Calculated properties

Q: What does r2SCAN+SOC give for TaPt$_{9}$Ga$_{2}$ (P4/mmm)?
A: The DOS near E$_{F}$ (about ±0.4 eV) is 0.403 states/eV per atom.

Task: estimate the OFR2 result for a substitutional Ga impurity at the Mg site (Ga$_{Mg}$) in wurtzite-stannite MgCu$_{2}$SiS$_{4}$ (1/4 substitution).
Answer: total spin magnetic moment of the cell 1 μB and max. atomic spin moment m$_{s}$ 0.264 μB

Task: estimate the PBEsol result for CaMgNbN$_{3}$ (C2).
Answer: average electron effective mass 0.56 m0

Q: What does HISS give for the (100) face of Cd$_{2}$HgS$_{2}$Se (Cmc2$_{1}$) (film thickness 18.9 Å)?
A: The ionisation energy is 6.52 eV.

Task: estimate the mBEEF result for MgRuGa (Amm2).
Answer: DOS near E$_{F}$ (about ±0.2 eV) 0.340 states/eV per atom

Q: What does r2SCAN+rVV10 give for ordered YCu$_{2}$Ga$_{0.5}$Al$_{1.5}$ (P$\bar{4}$m2)?
A: The DOS near E$_{F}$ (about ±0.4 eV) is 0.447 states/eV per atom.

Q: What does HSE06 give for a substitutional S impurity at the C site (S$_{C}$) in Al$_{4}$CO$_{4}$ (Cmc2$_{1}$) (1/4 substitution)?
A: The computed largest energy gap near the Fermi level is 2.828 eV and the computed gap between the highest occupied and lowest unoccupied levels is 1.678 eV.

Q: What does r2SCAN give for Ta substituting for W in WMo9 (P4/mmm) (1 in 4)?
A: The DOS near E$_{F}$ (about ±0.4 eV) is 0.572 states/eV per atom.

Q: What does PBEsol give for the (10$\bar{1}$1) face of Pd$_{3}$Sn$_{4}$ (R$\bar{3}$m) (film thickness 3.7 Å)?
A: The DOS near E$_{F}$ (about ±0.2 eV) is 0.550 states/eV per atom.

Task: estimate the HSE12 result for Sr$_{2}$Ca$_{2}$Zn$_{3}$ (R$\bar{3}$m).
Answer: DOS near E$_{F}$ (about ±0.2 eV) 0.492 states/eV per atom

Q: What does r2SCAN give for a neutral Pd vacancy (14-fold site) in MgTi2Pd4Zn (R-3m) (32-atom cell)?
A: The average outward movement of the atoms coordinating the defect site is -0.016 Å and the largest host-atom relaxation distance is 0.106 Å.

Task: estimate the HSE06 result for ScCr$_{2}$Te$_{4}$ (C2/m).
Answer: computed bandgap energy 0.00 eV

Task: estimate the SOGGA result for the (11$\bar{2}$0) face of ordered Hf$_{0.75}$Ti$_{0.25}$As (P3m1) (film thickness 7.4 Å).
Answer: computed bandgap energy 0.00 eV

Q: What does PET-OMat-S (machine-learned potential) give for SrCa$_{5}$Pt$_{3}$Li$_{3}$ (Cm)?
A: The shear sound speed (polycrystalline) is 1.759 km s⁻¹ and the Debye temperature Θ$_{D}$ from the average sound velocity is 190.6 K.

Task: estimate the PET-OMat-S (machine-learned potential) result for CaLaIrCu (Amm2).
Answer: Hill-averaged shear modulus G$_{H}$ 26.11 GPa, isotropic Young's modulus in the Voigt–Reuss–Hill (VRH) scheme 68.37 GPa, VRH Poisson's ratio 0.309, longitudinal acoustic velocity (polycrystalline average) 3.530 km s⁻¹, shear sound speed (polycrystalline) 1.855 km s⁻¹ and Debye temperature Θ$_{D}$ from the average sound velocity 214.8 K

Task: estimate the r2SCAN result for SrAlNbO$_{5}$ (C2/c).
Answer: lattice constant a 6.872 Å, cell parameter along the b axis 9.131 Å and unit cell dimension c 7.438 Å

Q: What does r2SCAN give for a substitutional Pt impurity at the Nb site (Pt$_{Nb}$) in Ba$_{3}$SrNb$_{2}$O$_{9}$ (P$\bar{3}$m1) (1/4 substitution)?
A: The lattice constant a is 5.946 Å, the unit cell dimension c is 7.572 Å, the average distance from the dopant site to its 3 nearest neighbors is 1.934 Å and the change in cell volume per atom is -1.519 %.

Task: estimate the HSEsol result for MnPt3O8 (R-3m) (remark: not the ground state).
Answer: computed bandgap energy 2.49 eV

Task: estimate the optPBE-vdW result for the (11$\bar{2}$0) face of La$_{2}$Rh (R$\bar{3}$m) (film thickness 4.2 Å) (remark: doubtful: it includes the strain energy of another functional's geometry).
Answer: surface formation energy 1.00 J/m^2

Q: What does sX-LDA give for Pb3S2Br2 (C2/m)?
A: The computed E$_{g}$^dir is 1.718 eV.

Task: estimate the r2SCAN+rVV10 result for ordered Sn$_{0.625}$Ge$_{0.375}$O (Pmm2).
Answer: average electron effective mass 0.24 m0

Task: estimate the MACE-MPA-0 (machine-learned potential) result for Sc$_{5}$AsSe$_{5}$ (C2/m).
Answer: formation energy per atom -1.66 eV per atom

Task: estimate the r2SCAN result for Cr substituting for Ti in LiNbO3-type MgTiO3 (R3c) (1 in 8).
Answer: computed largest energy gap near the Fermi level 1.080 eV and computed gap between the highest occupied and lowest unoccupied levels 0.593 eV
Measurements on undoped MgTiO3 (geikielite, R-3) find a band gap of 3.7 eV.

Q: What does r2SCAN give for IrIn$_{2}$BiO$_{8}$ (Cmmm) (remark: not the ground state)?
A: The net magnetization is 0.17 μB/atom.